Computed values

At the r²SCAN on r²SCAN+rVV10 geometries level, Zr-doped 2H-MoSe2 (P63/mmc) with 4.17% of Mo sites substituted (6.7×10²⁰ cm⁻³) (bulk layered crystal, periodic array of neutral dopants, at the undoped r2SCAN+rVV10 lattice, no spin-orbit coupling) (remark: the same calculation in HSE06 missed its lab check) shows an optical effective mass along c (undoped host with as many holes in rigid bands) of 1.34 m_e and an optical effective mass perpendicular to c (undoped host with as many holes in rigid bands) of 0.893 m_e.
At the TASK on r²SCAN geometries level, Si-doped InGaZnO4 (R3m, 4% of Zn sites, 4.9×10²⁰ cm⁻³) (crystal with Ga and Zn in separate layers, periodic array of neutral dopants, at the undoped r2SCAN lattice, site symmetry m, no spin-orbit coupling) (remark: the same calculation in HSE06 missed its lab check) shows an optical effective mass along c (undoped host with as many electrons in rigid bands) of 0.444 m_e and an optical effective mass perpendicular to c (undoped host with as many electrons in rigid bands) of 0.415 m_e.
According to HSE06 on r²SCAN geometries, GaAlAs2 (space group P-4m2) with 12.5% of the Al atoms replaced by Cd (1.4×10²¹ cm⁻³) (ordered alloy, periodic array of neutral dopants, at the undoped r2SCAN lattice, no spin-orbit coupling) (remark: this method missed its lab check) has an optical effective mass along c (undoped host with as many holes in rigid bands) of 0.493 m_e and an optical effective mass perpendicular to c (undoped host with as many holes in rigid bands) of 0.495 m_e.
According to r²SCAN, Si3Ge (P-4m2) with a substitutional In concentration of 3.8×10²⁰/cm³ (3.12% of Ge lattice sites) (ordered alloy, periodic array of neutral dopants, at the undoped r2SCAN lattice, no spin-orbit coupling) (remark: the same calculation in HSE06 missed its lab check) has an optical effective mass along c (undoped host with as many holes in rigid bands) of 0.322 m_e and an optical effective mass perpendicular to c (undoped host with as many holes in rigid bands) of 0.325 m_e.
According to LAK on r²SCAN geometries, InAlP2 (space group P-4m2) with 12.5% of the In atoms replaced by Si (1.4×10²¹ cm⁻³) (ordered alloy, periodic array of neutral dopants, at the undoped r2SCAN lattice, no spin-orbit coupling) (remark: the same calculation in HSE06 missed its lab check) has an optical effective mass along c (undoped host with as many electrons in rigid bands) of 0.409 m_e and an optical effective mass perpendicular to c (undoped host with as many electrons in rigid bands) of 0.542 m_e.